Computed values

Compound, Case, Functional, Remark, Stable charge state at the a-In3GaZn2O8 VBM [e], Charge state of lowest formation energy at the conduction band minimum of amorphous In3GaZn2O8 [e]
"near-interfacial V_O defect with one H atom added, a-HfO2 on a-In3GaZn2O8", "a-In3GaZn2O8 side of interface 1, d = 6.4 Å", HISS, one site in one model; shallow levels aren't counted; the passivant doesn't stay bonded at the defect; a nearby site is lower; a lower state of another sort isn't counted, 3, 1